First-principles data

Task: estimate the r2SCAN meta-GGA result for a magnesium substitutional on boron in zinc-blende AsB (remark: this charge state isn't settled).
Answer: Bader charge of the Mg atom in charge state 0 1.56 e

Task: estimate the r²SCAN-D4//ωB97X-D3(BJ) result for the gas-phase dissociative electron attachment e⁻ + HfF4(PMe3) → HfF3(PMe3) + F⁻ (remark: not checked against measurements).
Answer: thermodynamic energy threshold E_thr at 0 K 3.63 eV

Q: What does HSE06 on r²SCAN geometries give for an In atom (bonded to 6 O at 2.14 to 2.32 Å) in indium zinc oxide (amorphous, 1 In per 1 Zn) (pristine structure from quench run 3) (remark: such values missed their lab check, which had only other elements; a learned potential made the glass)?
A: The ¹¹⁵In quadrupole coupling C_Q (eQV_zz/h) is -108 MHz.

Task: estimate the r2SCAN meta-GGA result for a Ge-centred dangling bond with O₂Ge back-bonds near the interface of GeO₂ on Ge(001), model #2 (at a depth of 1.2 Å in amorphous GeO₂ from interface 1) (remark: one site in one model; a metastable level in HSE06; the same calculation in HSE06 missed its lab check).
Answer: Et − Ev (0/-1), Ge 0.14 eV

Q: What does scalar-relativistic PBE0 give for the O–Cd pair (neutral atoms, isolated) (energies in the center-of-mass system, collision at zero impact parameter, lowest state found) (remark: not checked against measurements)?
A: The distance of closest approach r0 at E = 1 eV is 1.590 Å, the distance of closest approach r0 at E = 3 eV is 1.490 Å, the distance of closest approach r0 at E = 10 eV is 1.321 Å, the distance of closest approach r0 at E = 30 eV is 1.121 Å, the distance of closest approach r0 at E = 100 eV is 0.876 Å and the distance of closest approach r0 at E = 300 eV is 0.663 Å.

Task: estimate the ωB97X-D3(BJ) result for the transition state of the gas-phase abstraction Cu(acac)2 + OH → Cu(CH3C(O)CHC(CH2)O)(acac) + H2O (triplet path; acac: acetylacetonate).
Answer: length of the breaking C–H bond 1.24 Å, Mayer bond order of the scissile carbon–hydrogen bond 0.64, length of the forming O–H bond 1.28 Å and O–H Mayer bond order (forming bond) 0.41

Task: estimate the rev-vdW-DF2 result for an isolated Cu atom on 2×1-reconstructed Si(100) with each dimer atom capped by one H (remark: the same calculation in r2SCAN+rVV10 missed its lab check on metal adatoms; the adatom is metastable, as it's lower once it enters or rearranges the surface).
Answer: ΔE_ads from the free atom (negative = exothermic) -1.771 eV

Q: What does r²SCAN+rVV10//rev-vdW-DF2 give for the reaction Al(CH3)(Cp)* → Al(CH3)* + (Cp)* on Al/Co-terminated CoAl(110) (remark: this method puts whole depositions too far uphill; the slab's lower magnetic state isn't used)?
A: The reaction energy for separately adsorbed reactants and products is 0.19 eV.

Task: estimate the ωB97M-V//ωB97X-D3(BJ) result for the gas-phase protolysis MnCp2 + N2H4 → Mn(NH2NH)Cp + CpH.
Answer: Eckart-barrier tunneling enhancement factor at the highest saddle point at 100 °C 1, Eckart-barrier tunneling enhancement factor at the highest saddle point at 200 °C 1, Eckart-barrier tunneling enhancement factor at the highest saddle point at 300 °C 1 and Eckart-barrier tunneling enhancement factor at the highest saddle point at 400 °C 1

Q: What does ωB97M-V//ωB97X-D3(BJ) give for the gas-phase reaction SiCl₂BrI⁻ → SiCl₂Br⁻ + I (remark: not checked against measurements)?
A: The ΔE_diss(0 K) is 1.26 eV.

Task: estimate the DD-PBE0 result for an interstitial H₂ molecule in a-GaZnO with Ga:Zn = 1:5 (EF = E_CBM, with respect to H₂(g)) (remark: a learned potential made the glass; not checked against measurements).
Answer: site-to-site scatter (one standard deviation) of formation energies beside voids, with H₂ remaining whole in charge state 0 0.09 eV

Task: estimate the r²SCAN-D4//PBE0-D3(BJ) result for the gas-phase reaction Li(NMe2) → Li + NMe2 (remark: not checked against measurements).
Answer: ΔH_diss(298 K) of the bond 213.3 kJ mol⁻¹

Task: estimate the scalar-relativistic PBE0 result for the S–Zn pair (neutral atoms, isolated) (lowest-lying state found, measured from the free-atom dissociation limit) (remark: not checked against measurements).
Answer: potential energy of interaction with the atoms 0.5 Å apart 931.2 eV, potential energy of interaction with the atoms 0.6 Å apart 520.6 eV, potential energy of interaction with the atoms 0.7 Å apart 288.2 eV, potential energy of interaction with the atoms 0.8 Å apart 166.5 eV, potential energy of interaction with the atoms 0.9 Å apart 101.1 eV and potential energy of interaction with the atoms 1 Å apart 63.70 eV

Q: What does RPBE//rev-vdW-DF2 give for boron adatom at the silicon-terminated (112) face of tetragonal WSi₂ (remark: the same calculation in rev-vdW-DF2 missed its lab check; an adsorbed atom has sunk below the surface)?
A: The formation energy relative to BH₃(g) and H₂(g) is -0.21 eV.

Q: What does transition-state theory on HSE06-D3(BJ)//r²SCAN+rVV10 give for HfCl4 adsorbed on β-phase Si₃N₄(0001) covered by 6.0 OH and 6.0 NH per nm² (in-plane cell area 1.50 nm², pressure of the gas 10 Pa) (remark: not checked against measurements; includes a surface proton's move; the slab has a lower form)?
A: The log10 of the equilibrium site occupancy (fraction of sites) by the intact molecule at 250 °C, neglecting reactions is 0.0.

Q: What does RPBE//rev-vdW-DF2 give for AlF(ads) on Ru(0001) (remark: the same calculation in rev-vdW-DF2 missed its lab check)?
A: The ΔE_ads (negative for stable adsorption) is -2.54 eV and the ΔEf (vs. Al(s), HF(g), H₂(g)) is -2.48 eV.